DFT results

compound & functional & remark & result \\
\hline
crystalline NbC on Al2O3, with 4.5 interfacial O atoms per nm² & DFT (r2SCAN) & a learned potential made the glass; this method failed its lab check & eWF 4.083 eV \\
Ni3Al on amorphous Al2O3 & DFT (r2SCAN) & a learned potential made the glass; this method failed a lab check: effective work function on HfO₂ & eWF 4.248 eV \\
crystalline Zr3W on HfO2, with 4.5 interfacial O atoms per nm² & DFT (r2SCAN) & a learned potential made the glass; this method failed its lab check & eWF 3.527 eV \\
Mo3Rh on amorphous ZrO2 & DFT (r2SCAN) & a learned potential made the glass; this method failed a lab check: effective work function on HfO₂ & eWF 4.197 eV \\
W3Rh on HfO2 & DFT (r2SCAN) & a learned potential made the glass; this method failed a lab check: effective work function on HfO₂ & eWF 3.929 eV \\
Pt3Rh on amorphous HfO2 & DFT (r2SCAN) & a learned potential made the glass; this method failed a lab check: effective work function on HfO₂ & eWF 5.056 eV \\
crystalline Nb3AlN4 on amorphous ZrO2 with 2 O/nm² between them & DFT (r2SCAN) & a learned potential made the glass; this method failed its lab check & eWF 4.086 eV \\
crystalline Ta3TiC4 on amorphous HfO2 & DFT (r2SCAN) & a learned potential made the glass; this method failed its lab check & eWF 3.885 eV \\
Co3Mo on HfO2 & DFT (r2SCAN) & a learned potential made the glass; this method failed a lab check: effective work function on HfO₂ & eWF 4.182 eV \\
crystalline IrRu on Al2O3, with 2 interfacial O atoms per nm² & DFT (r2SCAN) & a learned potential made the glass; this method failed its lab check & eWF 5.453 eV \\
crystalline MoNb on amorphous Al2O3 with 7 O/nm² between them & DFT (r2SCAN) & a learned potential made the glass; this method failed its lab check & eWF 4.683 eV \\
crystalline HfMo on Al2O3 & DFT (r2SCAN) & a learned potential made the glass; this method failed its lab check & eWF 3.722 eV \\
crystalline V3YN4 on amorphous Al2O3 with 7 O/nm² between them & DFT (r2SCAN) & a learned potential made the glass; this method failed its lab check & eWF 5.523 eV \\
largely disordered Rh3Y on ZrO2, with 7 interfacial O atoms per nm² & DFT (r2SCAN) & a learned potential made the glass; this method failed its lab check & eWF 4.719 eV \\
largely disordered Ba3W on HfO2, with 4.5 interfacial O atoms per nm² & DFT (r2SCAN) & a learned potential made the glass; this method failed its lab check & eWF 3.383 eV \\
largely disordered Zr3Cu on amorphous ZrO2 with 4.5 O/nm² between them & DFT (r2SCAN) & a learned potential made the glass; this method failed its lab check & eWF 3.578 eV \\
crystalline WAlN2 on HfO2 & DFT (r2SCAN) & a learned potential made the glass; this method failed its lab check & eWF 4.041 eV \\
AgPt on amorphous SiO2 & DFT (r2SCAN) & a learned potential made the glass & eWF 4.074 eV; vacuum work function of the separated metal slab 4.247 eV; unrelaxed work of separation 0.291 J m-2 \\
largely disordered Pb on amorphous HfO2 with 2 O/nm² between them & DFT (r2SCAN) & a learned potential made the glass; this method failed its lab check & eWF 4.533 eV \\
crystalline TiWC2 on ZrO2 & DFT (r2SCAN) & a learned potential made the glass; this method failed its lab check & eWF 4.256 eV \\
crystalline Pt on amorphous HfO2 & DFT (r2SCAN) & a learned potential made the glass; this method failed its lab check & eWF 5.347 eV \\
largely disordered CaRu on ZrO2, with 7 interfacial O atoms per nm² & DFT (r2SCAN) & a learned potential made the glass; this method failed its lab check & eWF 3.436 eV \\
crystalline Hf3ScN4 on HfO2 & DFT (r2SCAN) & a learned potential made the glass; this method failed its lab check & eWF 3.294 eV \\
crystalline Os on ZrO2, with 2 interfacial O atoms per nm² & DFT (r2SCAN) & a learned potential made the glass; this method failed its lab check & eWF 4.821 eV \\
crystalline Pt3Mg on Al2O3 & DFT (r2SCAN) & a learned potential made the glass; this method failed its lab check & eWF 5.379 eV \\
Ru3Cu on Al2O3 & DFT (r2SCAN) & a learned potential made the glass; this method failed a lab check: effective work function on HfO₂ & eWF 4.431 eV \\
crystalline Ir3Hf on Al2O3, with 4.5 interfacial O atoms per nm² & DFT (r2SCAN) & a learned potential made the glass; this method failed its lab check & eWF 4.940 eV \\
largely disordered RuTl on amorphous Al2O3 with 4.5 O/nm² between them & DFT (r2SCAN) & a learned potential made the glass; this method failed its lab check & eWF 4.822 eV \\
Mo3Ta on Al2O3 & DFT (r2SCAN) & a learned potential made the glass; this method failed a lab check: effective work function on HfO₂ & eWF 3.948 eV \\
Pd3Ni on HfO2 & DFT (r2SCAN) & a learned potential made the glass; this method failed a lab check: effective work function on HfO₂ & eWF 4.782 eV \\
Ni3Si on amorphous ZrO2 & DFT (r2SCAN) & a learned potential made the glass; this method failed a lab check: effective work function on HfO₂ & eWF 4.417 eV \\
crystalline Nb3W on amorphous HfO2 with 2 O/nm² between them & DFT (r2SCAN) & a learned potential made the glass; this method failed its lab check & eWF 3.841 eV \\